First-principles data

| Formula | Space group | Case | Theory | Result |
|---|---|---|---|---|
| rhombohedral AlZnCu2Sc4 | R-3m | - | PBEsol | density of states within about 0.2 eV of the Fermi energy 0.882 states/eV per atom; shear modulus (VRH average) 40.05 GPa; Young's modulus (Voigt–Reuss–Hill average) 104.5 GPa; C11 155.6 GPa; C12 64.92 GPa; C13 47.65 GPa |
| tetragonal Cu2RhFe(100) surface | I-4m2 | t_film = 7.3 Å | r2SCAN | net spin moment 1.0 Bohr magnetons per atom |
| tetragonal AlRh2Mg | P4/mmm | - | PBEsol | lowest ω_opt(Γ) (< 0 if imaginary) 140.9 cm-1 |
| orthorhombic AlZn2NO2(100) surface | Cmc21 | t_film = 4.7 Å | N12-SX | ionisation energy 6.1 eV |